Calculated properties

Formula & Symmetry & System & Functional & Remark & Result & measured \\
\hline
CrScCu$_2$O$_4$ & #164 & - & r2SCAN + SOC & - & magnetocrystalline anisotropy coefficient -0.049 MJ/m³; anisotropy energy E$_{ani}$ -0.029 meV per magnetic atom & - \\
BaZnSn & P63/mmc & holes & r2SCAN + SOC & The undoped crystal's own electrons and holes change the coefficient by 10 μV/K or more up to 10²⁰ per cm³ at 300 K, up to 10²⁰ at 600 K and up to 10²¹ at 900 K, and the second set's often at heavier doping and lower temperature too. Those values, of which some even have their sign reversed, hang on the overlap, and on giving electrons and holes the same relaxation time. r2SCAN can close a real gap & Seebeck coefficient S at T = 900 K and doping concentration 1e+18 cm⁻³ -9 uV/K; Seebeck coefficient S at T = 900 K and doping concentration 1e+20 cm⁻³ -4 uV/K & - \\
PdCa$_3$Ba & #221 & - & r2SCAN & - & Ca-site field-gradient asymmetry parameter 0.00 & - \\
rutile stannic oxide & - & boron interstitial ($\mathrm{B_{i}}$), under the most favorable growth conditions for the defect & r2SCAN with HSE06 band edges & further charges may be stable & charge-state +3 formation energy (E$_F$ at the VB maximum) -5.89 eV; charge-state +2 formation energy (E$_F$ at the VB maximum) -3.27 eV; charge-state +1 formation energy (E$_F$ at the VB maximum) -0.53 eV; charge-state 0 formation energy (E$_F$ at the VB maximum) 2.29 eV & - \\
IrNiTa & #63 & - & r2SCAN & - & main component V$_{zz}$ of the EFG tensor at Ir -10.8 ×10²¹ V/m²; Ir-site field-gradient asymmetry parameter 0.91; absolute value of eQV_zz/h at the iridium nucleus 213 MHz; highest pure quadrupole resonance frequency of iridium 120 MHz & - \\
gamma-copper iodide & #216 & structure relaxed with r2SCAN+rVV10 & r2SCAN+rVV10 with independent particles and G0W0's gap, at 589 nm & - & refr. index 2.37 & refractive index = 2.35 (marshite, at 589 nm) \\
Ba$_3$Bi$_2$P$_4$O$_{16}$ & #15 & barium on the bismuth site ($\mathrm{Ba_{Bi}}$), under the most favorable growth conditions for the defect & r2SCAN with HSE06 band edges & further charges may be stable & charge-state 0 formation energy (E$_F$ at the VB maximum) 1.34 eV; charge-state -1 formation energy (E$_F$ at the VB maximum) 2.83 eV & - \\
MoO$_5$S & #2 & at a temperature of 300 K & r2SCAN+U & - & κ$_{ph}$ ∥ a 6.1 W/m·K; lattice contribution to the b-axis thermal conductivity 5.9 W/m·K; κ$_{ph}$ ∥ c 6.6 W/m·K & - \\